Task: estimate the r²SCAN result for Sr2NiPdSe4 (C2/m).
Answer: density 5.369 g/cc, average nearest-neighbor distance ⟨dNN⟩ 2.568 Å, average distance between Pd and its 4 nearest neighbours 2.473 Å and average distance between Ni and its 4 nearest neighbours 2.373 Å

Q: What does HSE give for Ag4Zn4Al3GaTe12 (P1)?
A: The density is 5.428 g/cc, the average nearest-neighbor distance ⟨dNN⟩ is 2.644 Å, the cell length a is 7.683 Å, the unit cell dimension b is 9.806 Å, the c-axis lattice parameter is 9.805 Å and the average distance between Ga and its 4 nearest neighbours is 2.654 Å.

Q: What does HSE give for Cu2GeSe3 (Cmc21)?
A: The density is 5.519 g/cc, the average nearest-neighbor distance ⟨dNN⟩ is 2.380 Å, the cell length a is 11.81 Å, the unit cell dimension b is 6.843 Å, the c-axis lattice parameter is 6.505 Å and the average distance between Ge and its 4 nearest neighbours is 2.398 Å.
Experiment gives Cu2GeSe3 (tetragonal) a density of 5.57 g/cm³ (experimental, not X-ray).

Task: estimate the r2SCAN+D3(BJ) result for ordered Mo0.5W0.5Te2 (No. 31).
Answer: density 8.426 g/cc, average nearest-neighbor distance ⟨dNN⟩ 2.737 Å, cell length a 3.497 Å, unit cell dimension b 6.290 Å, c-axis lattice parameter 14.16 Å and average distance between Mo and its 8 nearest neighbours 2.785 Å

Q: What does r²SCAN give for ordered Pb2CdTe0.5Se2.5 (No. 5)?
A: The density is 7.712 g/cc, the average nearest-neighbor distance ⟨dNN⟩ is 2.911 Å, the cell length a is 7.524 Å, the unit cell dimension b is 12.86 Å, the c-axis lattice parameter is 7.513 Å and the cell angle beta (conventional cell) is 111.0 °.

Q: What does r²SCAN give for Ba3AsPO2Se6 (No. 156)?
A: The density is 4.558 g/cc, the average nearest-neighbor distance ⟨dNN⟩ is 2.181 Å, the cell length a is 7.317 Å, the c-axis lattice parameter is 8.043 Å, the average P nearest-neighbor distance is 1.515 Å and the average As nearest-neighbor distance is 1.686 Å.

Q: What does GGA-PBEsol give for Zn4SSePo2 (I-42m)?
A: The density is 6.430 g/cc, the average nearest-neighbor distance ⟨dNN⟩ is 2.465 Å, the cell length a is 5.890 Å, the c-axis lattice parameter is 11.77 Å and the average distance between Po and its 4 nearest neighbours is 2.670 Å.

Task: estimate the r²SCAN result for ordered Hf1.5Ti2.5CN2 (No. 1).
Answer: density 8.419 g/cc, average nearest-neighbor distance ⟨dNN⟩ 2.115 Å, cell length a 5.954 Å, unit cell dimension b 5.988 Å, c-axis lattice parameter 6.148 Å and average distance between Hf and its 4 nearest neighbours 2.200 Å

Q: What does r²SCAN give for ordered LaZr0.25Ti0.75Si (No. 121)?
A: The density is 5.353 g/cc, the average nearest-neighbor distance ⟨dNN⟩ is 2.832 Å, the cell length a is 5.947 Å, the c-axis lattice parameter is 15.84 Å, the average distance between Zr and its 8 nearest neighbours is 2.864 Å and the average distance between Ti and its 8 nearest neighbours is 2.834 Å.

Task: estimate the r²SCAN result for ordered BaYSb0.5As0.5 (No. 63).
Answer: density 5.286 g/cc, average nearest-neighbor distance ⟨dNN⟩ 3.261 Å, cell length a 6.758 Å, unit cell dimension b 17.68 Å, c-axis lattice parameter 6.828 Å and average distance between As and its 4 nearest neighbours 3.089 Å

Task: estimate the GGA-PBEsol result for ordered GeTe1.5S0.5 (No. 5).
Answer: density 5.233 g/cc, average nearest-neighbor distance ⟨dNN⟩ 2.442 Å, cell length a 11.80 Å, unit cell dimension b 5.885 Å, c-axis lattice parameter 5.632 Å and cell angle beta (conventional cell) 114.7 °

Q: What does r2SCAN+rVV10 give for ordered Sc2Se2Te0.5S0.5 (No. 12)?
A: The density is 4.382 g/cc, the average nearest-neighbor distance ⟨dNN⟩ is 2.654 Å, the cell length a is 19.04 Å, the unit cell dimension b is 3.885 Å, the c-axis lattice parameter is 6.764 Å and the cell angle beta (conventional cell) is 96.84 °.

Q: What does r²SCAN give for Al3NiPt2Ti2Hf (No. 38)?
A: The density is 9.442 g/cc, the average nearest-neighbor distance ⟨dNN⟩ is 2.559 Å, the cell length a is 3.357 Å, the unit cell dimension b is 12.11 Å, the c-axis lattice parameter is 6.956 Å and the average distance between Hf and its 11 nearest neighbours is 2.878 Å.

Task: estimate the r²SCAN result for Rb2CuAgHfTe4 (C222).
Answer: density 5.640 g/cc, average nearest-neighbor distance ⟨dNN⟩ 2.931 Å, cell length a 6.482 Å, unit cell dimension b 14.97 Å, c-axis lattice parameter 6.256 Å and average distance between Cu and its 4 nearest neighbours 2.650 Å

Q: What does r²SCAN give for In5Hf2Lu (No. 65)?
A: The density is 10.22 g/cc, the average nearest-neighbor distance ⟨dNN⟩ is 3.074 Å, the cell length a is 8.947 Å, the unit cell dimension b is 9.104 Å, the c-axis lattice parameter is 4.412 Å and the average distance between Lu and its 12 nearest neighbours is 3.176 Å.

Q: What does HSE06+D3 give for ordered Al0.25In0.75Br3 (No. 5)?
A: The density is 4.363 g/cc, the average nearest-neighbor distance ⟨dNN⟩ is 2.607 Å, the cell length a is 13.27 Å, the unit cell dimension b is 11.60 Å, the c-axis lattice parameter is 6.685 Å and the cell angle beta (conventional cell) is 100.2 °.